compound, system, theory, remark, bond length C-H [Å], bond length C-C [Å], bond length C-Hf [Å], height above the adsorbate-free surface's top heavy atom [Å]
α-cristobalite SiO2 (101) with silanol number αOH = 4.9 nm⁻² (single silanols), "C atom (in C12H14Hf; bonded to H, 2 C and Hf; one of 8 alike) of the adsorbed product of the step O-Hf(MeCp)2(OMe)* + H → O-Hf(MeCp)2* + MeOH (earlier: Hf(MeCp)2Me(OMe) binds at O-H and loses Me as CH4), adsorption density 0.61 nm⁻²", r2SCAN+rVV10, the product may have lower forms, 1.08, 1.42, 2.47, 3.3